Calculated properties

## amorphous In-Ga-Zn oxide (In:Ga:Zn = 1:1:4), In atom (bonded to 5 O; 3.76 Å from the defect) at an O vacancy with one H 3.4 Å away (charge -1; as H on metal; the missing O was bonded to 1 Ga and 2 Zn; the metals nearest to the vacant site are Zn at 1.6 Å, Zn at 1.7 Å, Zn at 2.1 Å, Zn at 2.2 Å and Zn at 3.3 Å)
r2SCAN results
remark: not checked against measurements; a learned potential made the glass; it may ionize in a larger cell; metals trap two of the electrons, and in HSE06 such forms are almost never as stable as charge +1; includes a lasting rearrangement of the glass; without the cell's charged background, about 0.2 eV higher per unit of positive charge; with the core hole its sign may differ
initial-state In 1s binding-energy shift (relative to its element's mean in the defect-free film): 0.06 eV
initial-state In 1s binding-energy shift (relative to the same atom without the defect): 0.01 eV

## wurtzite GaN [P63mc], B_{Ga}-Fe_{Ga} complex, charge 0, spin 5/2, about C1 symmetry, nucleus: Ga with 4 N at 1.94 to 1.95 Å, 3.22 Å from the atom with the most spin
HSE06 results
net spin on the atom (in its Voronoi cell): 0.009 electrons
net s spin on the atom (in its PAW sphere): 0.002 electrons
net p spin on the atom (in its PAW sphere): 0.005 electrons
net d spin on the atom (in its PAW sphere): 0.004 electrons

## gallium zinc oxide (amorphous, 1 Ga per 2 Zn), O atom (bonded to 1 Ga and 3 Zn at 1.87 to 2.10 Å), defect-free, quenched sample 7
LAK on r2SCAN geometries results
remark: such values missed their lab check; a learned potential made the glass
quadrupole coupling C_Q of ¹⁷O: -2.52 MHz

## ordered Hf0.5Zr0.5O2 [Pc], C_{O}-Sr_{Hf} complex, polar orthorhombic phase, Hf and Zr in alternate (001) planes, charge +1, spin 1/2, on the O site with 2 Hf and 2 Zr at a mean 2.19 Å, about C1 symmetry, nucleus: O with 1 Hf at 2.06 Å, 2 Zr at 2.11 to 2.26 Å and 1 Sr at 2.45 Å, 2.78 Å from the atom with the most spin
HSE06 results
remark: this charge is never the stable one; the sign means little, as η is near 1
quadrupole coupling eQVzz/h of ¹⁷O: 1.57 MHz
field-gradient asymmetry η: 0.94

## F_i in a-In-Ga-Zn-O (In:Ga:Zn = 3:1:2), mean over sites
HSE06 + transition-state theory with r2SCAN prefactors results
remark: a learned potential made the glass; not checked against measurements; a lower hop is often missed; one hop doesn't show how mobile it is
log10 of the lowest-barrier hop's rate per second (charge -1, F moves to another place, at 100 °C): -0.9
log10 of the lowest-barrier hop's rate per second (charge -1, F moves to another place, at 250 °C): 3.1
log10 of the lowest-barrier hop's rate per second (charge -1, F moves to another place, at 400 °C): 5.3

## ordered Mg0.125Zn0.875Se [F-43m], point defect Ta_{Zn}, an ordered alloy, on the 4b site with 4 Se neighbours at a mean 2.47 Å
HSE06 results
distance from the Ta atom to its nearest neighbour, Se (charge +3): 2.41 Å
displacement of the Ta atom from the lattice site (charge +3): 0.04 Å
distance from the Ta atom to its nearest neighbour, Se (charge +2): 2.48 Å
displacement of the Ta atom from the lattice site (charge +2): 0.03 Å
distance from the Ta atom to its nearest neighbour, Se (charge +1): 2.53 Å
displacement of the Ta atom from the lattice site (charge +1): 0.02 Å

## S segregant at the Σ11 (113)[1-10] STGB in fcc Au, one solute atom per 0.71 nm²
RPBE results
remark: only its sign in r2SCAN was checked against measurements
Rice-Wang change in the work of separation per solute atom (negative if embrittling) (solute at its most stable site on either fracture surface): -1.53 eV

## H/Ge(111), reaction Si2Cl6(g) + H* → SiCl3* + SiHCl3(g) (exchange with a surface group; the two bonds swap partners) at a surface Ge atom, 1.25 nm² cell
r2SCAN+rVV10 results
zero-point correction to the activation barrier (from the adsorbed state): 0.00 eV
zero-point correction to the transition-state energy (relative to the separated reactants): 0.00 eV
zero-point correction to the adsorption energy before reaction: 0.01 eV
zero-point correction to the reaction energy (from the separated reactants to the separated products): 0.03 eV

## an antiparallel bilayer of H-WTe2 on SnS2 sliding from AbC AcA to AbC BaB stacking, sites lettered from the bottom, anions in capitals, strained to a common lattice
rev-vdW-DF2 results
remark: not checked against measurements; rough, as the gap is nearly or fully closed; sensitive to the choice of valence shells
interlayer binding energy (in AbC AcA stacking): 21.52 meV/Å²
sliding barrier (out of AbC AcA stacking): 38.02 meV per unit cell
sliding barrier per area (out of AbC AcA stacking): 3.395 meV/Å²
sliding barrier (out of AbC BaB stacking): 5.74 meV per unit cell
peak interlayer shear stress (out of AbC AcA stacking): 656 MPa

## amorphous In-Ga oxide (In:Ga = 1:1), O atom (bonded to 1 In and 2 Ga; 3.25 Å from the defect) at an O vacancy holding one H (charge +1; as H on metal; the missing O was bonded to 2 In and 1 Ga; nearest metals Ga at 1.7 Å, In at 2.2 Å, In at 2.3 Å, In at 3.6 Å and In at 3.7 Å)
r2SCAN results
remark: such values missed their lab check; a learned potential made the glass
quadrupole coupling C_Q of ¹⁷O: 5.03 MHz
field-gradient asymmetry η: 0.46

## reaction Ir(cod)(Cp)* → Ir(Cp)* + cod* on Ir(211) precovered with 1.6 (Cp) per nm², 1.82 nm² cell, cod: 1,5-cyclooctadiene
r2SCAN+rVV10//rev-vdW-DF2 results
remark: the same calculation in rev-vdW-DF2 missed its lab check on clean surfaces' barriers; an adsorbate's ring lies on the surface, and has nearly left its metal; the barrier may be far too high, as the path may not begin at the reactant's lowest pose; the path may rise further; only an estimate, as no saddle converged
activation barrier from the adsorbed reactant: 2.90 eV

## low-density amorphous InGaZnO4 (5.24 g/cm³), Zn atom (bonded to 3 O; to 4 O without the defect; 2.53 Å from the defect) at an O vacancy with one H 2.8 Å away (charge -1; as H on metal; the missing O was bonded to 2 Ga and 2 Zn; the metals nearest to the vacant site are Ga at 1.5 Å, Ga at 1.6 Å, Zn at 2.5 Å, Zn at 2.8 Å and Ga at 3.6 Å)
LAK on r2SCAN geometries results
remark: such values missed their lab check; a learned potential made the glass; metals trap two of the electrons, and in HSE06 such forms are almost never as stable as charge +1
quadrupole coupling C_Q of ⁶⁷Zn: 53.8 MHz